- O_i point defect near the interface of a-SiO₂ on a-InGaZnO₄, 3.2 Å into the amorphous InGaZnO4 from interface 2, bonded to 2 In + 1 O at charge +1, bonded to 3 In + 1 Zn at charge -2: HSE06 (remark: one site in one model; shallow levels aren't counted; includes a wider rearrangement of the stack) most stable defect charge state with the Fermi energy at the amorphous InGaZnO₄ valence-band edge 1 e, stable charge state with the Fermi level at the conduction band minimum of a-InGaZnO₄ -2 e